{"compound": "Zn2VSe4", "space_group": "I-4", "system": "+2.4% biaxial strain in the (001) plane", "method": "DFT (r2SCAN)", "net spin moment [μB per atom]": 0.14}
{"compound": "BaSr3Pb4Bi4S2", "space_group": "Amm2, #38", "system": "in the unit cell of BaSr3Ca4Bi4S2", "method": "vdW-DF-cx", "computed band gap [eV]": 0.00}